Calculated properties

Within MACE-MPA-0 (machine-learned potential), orthorhombic Mn3Ir3Co3PbSi2 [Imm2, No. 44] (remark: doubtful: the cell and its end members may not have kept one structure) is found to have an enthalpy of mixing ΔH_mix from the F-43m end members MnIrCoPb and MnIrCoSi of 7.040 meV atom⁻¹.